Simulation summary

With DD-r2SCAN + one-dimensional multiphonon theory with HSE06 coupling, we obtain for Ba replacing Hf (Ba_Hf) in monoclinic hafnia (P2₁/c, No. 14) (overall spin moment 1 μB when the defect charge is -1, 0 μB when it is -2) (remark: one charge is never the lowest (negative U); the host also self-traps holes; from an extrapolated curve; other routes probably dominate; near or past the s-wave limit, so it only shows fast capture; depends on where the coupling is taken; such values missed their lab check badly, and real capture can be far faster) a hole trapping cross-section at 300 K, direct multiphonon mechanism, trap charge -2 before capture of 4.3e-16 cm².
With DD-r2SCAN + one-dimensional multiphonon theory with HSE06 coupling, we obtain for the Li-vacancy pair (Li_Ga–V_N) in wurtzite gallium nitride (net spin moment: 1 μB for charge 0, 0 μB for charge -1, metastable defect configuration for charge -1) (remark: one charge is never the lowest (negative U); from an extrapolated curve; near or past the s-wave limit, so it only shows fast capture; such values missed their lab check badly, and real capture can be far faster) a hole trapping cross-section at 300 K, direct multiphonon mechanism, trap charge -1 before capture of 3.7e-15 cm².
Calculations on a carbon–silicon divacancy (V_C–V_Si) in 4H-silicon carbide (cubic-like C and Si lattice sites, q = -1: m_tot = 1 μ_B, q = -2: m_tot = 0 μ_B, metastable geometry used for q = -2) with HISS + one-dimensional multiphonon theory with HSE06 coupling (remark: such values missed their lab check badly, and real capture can be far faster) yield an electron capture cross section by direct multiphonon emission at 300 K for the defect in charge state -1 of 9.7e-19 cm².
With HISS + one-dimensional multiphonon theory with HSE06 coupling, we obtain for interstitial Ge in diamond cubic Si (Fd-3m) (net spin 0 μB at charge +2 and 1 μB at charge +1) (remark: one charge is never the lowest (negative U); from an extrapolated curve; near or past the s-wave limit, so it only shows fast capture; such values missed their lab check badly, and real capture can be far faster) an electron capture cross section by direct multiphonon emission at 300 K for the defect in charge state +2 of 6e-14 cm².